r²SCAN gives the asymmetric 48.6° grain boundary (2 -5 0)/(-14 -1 8) (Σ87) in fcc Cu an excess volume per area of 0.28 Å and a shortest Cu-Cu distance of 2.28 Å.
r²SCAN predicts that the asymmetric 48.9° grain boundary (1 -4 0)/(-10 -2 7) (Σ51) in bcc Mo has an excess volume per area of 0.25 Å and a shortest Mo-Mo distance of 2.43 Å.
r²SCAN gives the Os-rich antiphase boundary on (2 1 0) with displacement vector 1/2[1 -1 1] in CsCl-type OsAl an excess volume per area (against the perfect crystal with as many atoms) of 0.19 Å, a shortest Al-Al distance of 2.84 Å, a shortest Al-Os distance of 2.54 Å and a shortest Os-Os distance of 2.62 Å.
r²SCAN predicts that the 38° asymmetrical (-1 0 -2)//(-3 0 -1) grain boundary in TiSi2 (C54) (with a the shortest axis and c the longest) has an excess volume per area of 0.05 Å, a shortest Si-Si distance of 2.33 Å, a shortest Si-Ti distance of 2.40 Å and a shortest Ti-Ti distance of 2.72 Å.